Cu4Mg2Ca in I4/mmm, neutral vacant Cu site, 28-atom cell by DFT-HSE06 => density of states within about 0.4 eV of the Fermi level 0.327 states/eV per atom
SnPt2LaP(1 1 0) surface in P4/nmm, 4.5 Å film by DFT-HSE06 (remark: doubtful: it includes the strain energy of another functional's geometry) => surface energy 0.9 J/m²
Ni5FeP in P4/mmm, neutral P-on-Ni antisite defect (11-fold site), 28-atom cell by DFT-PBEsol => density of states within about 0.4 eV of the Fermi level 0.756 states/eV per atom, spin polarisation near the Fermi level -31.85 %, net spin moment of the cell 16.32 μB, largest spin moment on one atom 2.998 μB
ZnNaSO4F in C2/c, neutral vacant Na site, 32-atom cell by DFT (LDA) => net spin moment of the cell 0.995 μB, largest spin moment on one atom 0.078 μB
Pt2SnZrS8 in P-3m1 by r²SCAN+D3(BJ) => calculated widest gap near the Fermi level 0.794 eV, calculated gap between filled and empty levels 0.794 eV
Al4NiPt3La2 in P-4m2, neutral vacant Pt site (5-fold site), 30-atom cell, from the pure elements by DFT-PBEsol => formation energy 3.2 eV
ScBiTe3 in R3m, freestanding sheet, 1 layer by LDA+SOC (remark: doubtful) => electron affinity 5.1 eV
Al2Au2MgBa in P-3m1 by PET-MAD-S 1.6 (machine-learned potential) (remark: without LO-TO splitting) => highest zone-center phonon frequency 302 cm⁻¹
wurtzite HgTe in P63mc by DFT-PBEsol => elastic constant C44 11.43 GPa, Poisson's ratio (Hill average) 0.352, longitudinal speed of sound in a polycrystal 2.754 km/s, transverse speed of sound in a polycrystal 1.317 km/s, elastic Debye temperature 135.2 K [observed: HgTe (F-43m): Poisson's ratio 0.35 (290 K, Hill average from single-crystal stiffnesses), longitudinal speed of sound 2.76 km/s (298 K), Debye temperature 138 K]
RhEuSi3 in I4mm, neutral vacant Eu site, 25-atom cell, from the pure elements by DFT-r2SCAN (remark: doubtful: it includes the strain energy of another functional's geometry) => formation energy 4.2 eV
Al3MoTi4 in Cm, Pb on the Al site (next to 4 Al, 2 Mo and 6 Ti), 1 in 15 by DFT-r2SCAN => lattice constant a 9.992 Å, lattice constant b 9.241 Å, lattice constant c 2.834 Å, mean distance from the doped site to its 12 nearest neighbours 2.916 Å, change in volume per atom 1.428 %
HfGeO4 in I41/a by RS-DDH => calculated widest gap near the Fermi level 6.781 eV, calculated gap between filled and empty levels 6.781 eV
Al3Ga4As7 in P1, Ge on the Ga site (site 2 of 2), 1 in 8 by DFT-PBEsol => lattice constant a 5.708 Å, lattice constant b 6.977 Å, lattice constant c 9.035 Å, mean distance from the doped site to its 4 nearest neighbours 2.508 Å, change in volume per atom 1.152 %
Pd3InAs in P1 by AM05 => density of states within about 0.4 eV of the Fermi level 0.392 states/eV per atom
ZnHg3CdSe5 in Imm2 by HISS => calculated band gap 0.8 eV
Ta2Nb5 in I4/mmm, (110) surface, 4.6 Å film by DFT-PBEsol => work function 4.6 eV
Rh9Sc2La in C2/m by DFT-PBEsol => lattice constant a 8.934 Å, lattice constant b 5.160 Å, lattice constant c 9.022 Å
Ag2La4O(1 0 0) surface in I4/mmm, 12.4 Å film by HSEsol => density of states within about 0.2 eV of the Fermi level 0.876 states/eV per atom
Pd2TiZr(1 1 0) surface in P4/mmm, 8.7 Å film by DFT-HSE06 => calculated band gap 0.0 eV
Ga5InP5As in Cm, Sn on the P site (site 5 of 5), 1 in 15 by DFT-HSE06 (remark: doubtful: it includes the strain energy of another functional's geometry) => substitution energy 1.9 eV
GaCoSc2, (110) slab, about 9 Å thick, with Ru for the outermost Ga by HSEsol (remark: doubtful) => work function 3.8 eV
SnIrRuMg in F-43m, Sb on the Sn site, 12.5% Sb by SCAN+rVV10 => density of states within about 0.4 eV of the Fermi level 0.337 states/eV per atom
AlCuIrHf(1 1 0) surface in F-43m, 11.0 Å film by r²SCAN+SOC => surface energy 1.8 J/m²
MgZrIrAl in F-43m by DFT-HSE06 => calculated widest gap near the Fermi level 1.459 eV, calculated gap between filled and empty levels 1.459 eV
InZnNi4Hf2 in P-3m1 by DFT-r2SCAN => density of states within about 0.2 eV of the Fermi level 0.655 states/eV per atom
Ti3Hf2CN4(1 1 0) surface in I4mm, 4.4 Å film by HSEsol (remark: doubtful: it includes the strain energy of another functional's geometry) => surface energy 1.8 J/m²
SnW2S5Te in Cm, freestanding sheet, 2 layers by DFT-r2SCAN => calculated band gap 0.4 eV
Ni3PdPt4Bi8 in P-3m1 by DFT-PBEsol => formation energy -0.2 eV per atom
Cu2NiCo(11-20) surface in R-3m, 4.9 Å film by optB88-vdW => density of states within about 0.2 eV of the Fermi level 1.068 states/eV per atom, spin polarisation near the Fermi level -63.21 %, largest spin moment on one atom 1.810 μB
TeP2O6F2 in P-3, neutral vacant F site, 33-atom cell by DFT (LDA) (remark: doubtful) => calculated widest gap near the Fermi level 1.613 eV
Pd2ZnIn in Fm-3m, neutral Pd vacancy, 32-atom cell by DFT-r2SCAN => density of states within about 0.4 eV of the Fermi level 0.310 states/eV per atom
L12 Rh3Ti by DFT-PBEsol => density of states within about 0.4 eV of the Fermi level 0.874 states/eV per atom